{"compound": "LaSI (lanthanum sulfoiodide)", "space_group": "Pbca", "method": "HSE06", "calculated least direct gap [eV]": 3.16}
{"compound": "WMoN4H4", "space_group": "P-6m2", "method": "HSE06", "calculated least direct gap [eV]": 2.09, "calculated band gap with spin-orbit coupling [eV]": 1.83}